Calculated properties

* monoclinic PdPtSi2 (space group P2_1/m), neutral Pd monovacancy (V(Pd)), 32-atom cell: DFT-r2SCAN mean outward shift of the defect site's first shell of neighbours -0.099 Å, largest shift of a host atom 0.268 Å
* tetragonal GaAgTe2 (space group P-4m2), neutral Ag monovacancy (V(Ag)), 32-atom cell: DFT-r2SCAN mean outward shift of the defect site's first shell of neighbours -0.198 Å, largest shift of a host atom 0.220 Å
* orthorhombic BiIn3Au12 (space group Amm2), neutral Au monovacancy (V(Au)) (site 3 of 7), 32-atom cell: DFT-r2SCAN mean outward shift of the defect site's first shell of neighbours -0.071 Å, largest shift of a host atom 0.195 Å
* orthorhombic Al2Fe (space group Fddd), neutral Al monovacancy (V(Al)), 48-atom cell: DFT-r2SCAN (remark: doubtful) mean outward shift of the defect site's first shell of neighbours -0.073 Å, largest shift of a host atom 0.202 Å
* trigonal InAgAu (space group P3m1), neutral Au monovacancy (V(Au)) (site 4 of 4), 48-atom cell: DFT-r2SCAN mean outward shift of the defect site's first shell of neighbours -0.070 Å, largest shift of a host atom 0.225 Å
* tetragonal Y2TeSe (space group P4mm), neutral Se monovacancy (V(Se)), 32-atom cell: DFT-r2SCAN mean outward shift of the defect site's first shell of neighbours -0.036 Å, largest shift of a host atom 0.260 Å
* Ga7PAs6 (space group R3m), neutral As vacancy (site 2 of 6), 42-atom cell: DFT-r2SCAN mean outward shift of the defect site's first shell of neighbours -0.231 Å, largest shift of a host atom 0.495 Å
* AgAlSe2 (space group P-4m2), neutral Ag-on-Se antisite, 32-atom cell: DFT-HSE06 mean outward shift of the defect site's first shell of neighbours 0.161 Å, largest shift of a host atom 0.346 Å
* tetragonal Zn3FeHf4 (space group P4/mmm), neutral Hf monovacancy (V(Hf)) (14-fold site), 32-atom cell: DFT-PBEsol mean outward shift of the defect site's first shell of neighbours -0.085 Å, largest shift of a host atom 0.601 Å
* W3Ni2N (space group P4132), neutral Ni vacancy, 24-atom cell: DFT-r2SCAN (remark: doubtful: the result may have an error that comes from the set-up or the analysis) mean outward shift of the defect site's first shell of neighbours -0.005 Å
* orthorhombic VMoSr4O8 (space group Cmmm), neutral O monovacancy (v(O)) (next to 1 V), 28-atom cell: DFT-r2SCAN mean outward shift of the defect site's first shell of neighbours 0.135 Å, largest shift of a host atom 0.135 Å
* monoclinic Sn3Si5C3Ge5 (space group Pm), neutral antisite C on the Ge sublattice (C(Ge)) (site 2 of 5), 32-atom cell: DFT-r2SCAN mean outward shift of the defect site's first shell of neighbours -0.318 Å, largest shift of a host atom 0.425 Å
* orthorhombic In5FeHf (space group Pmmm), neutral antisite Hf on the Fe sublattice (Hf(Fe)), 28-atom cell: DFT-r2SCAN mean outward shift of the defect site's first shell of neighbours 0.125 Å, largest shift of a host atom 0.132 Å
* orthorhombic VHf3CN3 (space group Amm2), neutral N monovacancy (v(N)) (next to 4 Hf and 2 V), 32-atom cell: DFT-r2SCAN mean outward shift of the defect site's first shell of neighbours 0.049 Å, largest shift of a host atom 0.067 Å
* monoclinic Al6Cu6Ca (space group C2/m), neutral antisite Al on the Cu sublattice (Al(Cu)) (site 1 of 2), 26-atom cell: DFT-r2SCAN mean outward shift of the defect site's first shell of neighbours 0.044 Å, largest shift of a host atom 0.107 Å
* cubic Ir7Dy4Ge6 (space group Im-3m), neutral Ge monovacancy (V(Ge)), 34-atom cell: DFT-PBEsol mean outward shift of the defect site's first shell of neighbours 0.041 Å, largest shift of a host atom 0.201 Å